Task: estimate the GGA-PBE result for monoclinic Na3AlF6.
Answer: enthalpy of formation -3.1 eV per atom
When Na3AlF6 (P21/c) is measured, the formation enthalpy is -758 kcal/mol, or -3.29 eV/atom (298 K).

Task: estimate the GGA-PBE result for PdPt4Ga3 [Cmmm].
Answer: atomic volume 15 Å³ per atom

Q: What does r²SCAN give for NbCoRuBe [F-43m]?
A: The atomic volume is 13 Å³ per atom.

Task: estimate the PBE+U result for La2CrTcO8 [P-1].
Answer: highest magnetic moment on any atom 2.31 Bohr magnetons, saturation magnetization 0.00 T and energetic preference for ferromagnetism over the lowest-lying alternative ordering -27 meV per magnetic atom

Task: estimate the r²SCAN+U result for AgCuMnO4 [P2/m] (remark: the magnetic order is undecided).
Answer: highest magnetic moment on any atom 2.63 Bohr magnetons, saturation magnetization 0.00 T, modulus of the electron spin polarization P(EF) 0.0 % and energetic preference for ferromagnetism over the lowest-lying alternative ordering -1 meV per magnetic atom

Task: estimate the r²SCAN+U result for Cu2NiO4 [P-1].
Answer: magnetization M 0.0 μ_B/atom

Task: estimate the r²SCAN+rVV10 result for Mn2CoH5Se [I4mm].
Answer: enthalpy of formation -0.2 eV per atom

Q: What does GGA-PBE give for CaRu2Si2 [I4/mmm]?
A: The magnetization M is 0.0 μ_B/atom.

Q: What does r²SCAN+U give for Li4Fe2Zr2O9 [Cmmm]?
A: The atomic volume is 11 Å³ per atom.

Task: estimate the r²SCAN+rVV10 result for NaLi2Sb [Fm-3m].
Answer: enthalpy of formation -0.7 eV per atom

Task: estimate the r²SCAN result for Ag2RuSbO6 [C2].
Answer: atomic volume 14 Å³ per atom

Task: estimate the r²SCANh result for Ac4BiO4Br [P4/mmm].
Answer: enthalpy of formation -3.1 eV per atom